Rb2MoWCl12 (R-3m) | optPBE-vdW (remark: doubtful: it includes the strain energy of another functional's geometry) | ΔE_mix vs. R-3m RbWCl6 and R-3m RbMoCl6 -12.99 meV atom⁻¹